Computed values

kyanite (Al2SiO5) [P-1] | r²SCAN | hole effective mass (harmonic mean over directions) 2.407 m_0